[transition-state theory on optB88-vdW//r²SCAN+rVV10] clean TiN(100), reaction C12H28NSi* + H2 → SiMe2(nOct)(NMe2) + H* at a full inhibitor layer of (dimethylamino)dimethyl(octyl)silane (bound by SiMe2(nOct)(NMe2) → SiC12H28N* + ½ H2; 1.1 per nm²), A = 1.78 nm², P = 10 Pa (remark: r2SCAN+rVV10 missed its lab check on layers' densities and losses; crowded by its periodic images; the reference surface relaxed to a lower form): log10(r_net / s⁻¹) per site at 150 °C, competing reactions neglected = -13.2, log10(r_net / s⁻¹) per site at 250 °C, competing reactions neglected = -8.7, log10(r_net / s⁻¹) per site at 350 °C, competing reactions neglected = -5.7, log10(r_net / s⁻¹) per site at 450 °C, competing reactions neglected = -3.6